DFT results

Q: What does DFT-HSE06 give for Si on C's site near the interface of SiO2 on the polar faces of 4H-SiC (model 3) (6.4 Å into the 4H-SiC from interface 1, the Si face, (0001), of 4H-SiC against SiO2, at a site bonded to 4 Si) (remark: one site in one model; this method missed its lab check)?
A: The vertical level above valence band of 4H-SiC (charge +1 to 0) is 0.75 eV, the relaxation energy after the vertical transition (charge +1 to 0) is 0.39 eV, the vertical level above valence band of 4H-SiC (charge 0 to +1) is 0.04 eV, the relaxation energy after the vertical transition (charge 0 to +1) is 0.32 eV and the mass-weighted displacement ΔQ between the charge states (+1/0) is 1.1 amu^½ Å.